DFT results

formula  case  method  remark  isotropic component of the aluminum-27 hyperfine interaction [MHz]  axial part b of the aluminum-27 hyperfine interaction (A∥ = A_iso + 2b) [MHz]
AlN  Ga_{Al}–S_{N} complex, charge 0, spin 1/2, about Cs symmetry, nucleus: Al with 4 N at 1.86 to 1.91 Å, 3.31 Å from the atom with the most spin  DFT-HSE06  the isotropic part lacks core polarization  37.2  1.68